Simulation summary

HSE06 ΔSCF on r2SCAN geometries run on a-InGaZnO₄ at a low density of 5.53 g/cm³, O atom (neighbours Ga at 2.00 Å (which has 5 O), In at 2.11 Å (4 O), Zn at 2.14 Å (4 O), In at 2.26 Å (5 O); 2.76 Å from the defect) at an O vacancy (charge +2; the missing O was bonded to 2 In, 1 Ga and 1 Zn; nearest metals Ga at 2.0 Å, Zn at 2.0 Å, In at 2.2 Å, In at 2.7 Å and In at 2.8 Å) (remark: not checked against measurements; a learned potential made the glass; without the cell's charged background, about 0.2 eV higher per unit of positive charge) finished: O 1s core-level binding energy shift relative to the O average in the defect-free film = 0.44 eV